Simulation summary

PBE predicts that B3NO3 (R3m, #160) has a D_calc of 3.41 g/cc, a formation energy with respect to competing phases of 351 meV per atom and a cohesion energy of 6.47 eV per atom.
r2SCAN gives Ba9Pd (P2_1/m, #11) a D_calc of 3.72 g/cc, a formation energy with respect to competing phases of 47 meV per atom, a cohesion energy of 2.37 eV per atom and a DOS(EF) of 0.76 per eV per atom.
HSE06 predicts that cubic NbO3Sr has a D_calc of 5.83 g/cc.
r2SCAN predicts that HgS3Sr2 (C2/m, #12) has a D_calc of 4.68 g/cc, a formation energy with respect to competing phases of 38 meV per atom and a cohesion energy of 3.85 eV per atom.
r2SCAN gives CsPbPd (F-43m, #216) a D_calc of 6.35 g/cc and a cohesion energy of 2.70 eV per atom.
r²SCAN+rVV10 gives Na3S4Sb (I-42m, #121) a D_calc of 2.35 g/cc and a cohesion energy of 3.20 eV per atom.
vdW-DF-cx predicts that vacancy-ordered double perovskite Cs2HfI6 has a D_calc of 5.25 g/cc and a formation energy with respect to competing phases of -63 meV per atom.
r2SCAN predicts that Cu4Pd3Rh (Im-3m, #229) has a D_calc of 10.72 g/cc, a formation energy with respect to competing phases of 72 meV per atom, a cohesion energy of 4.19 eV per atom and a DOS(EF) of 0.95 per eV per atom.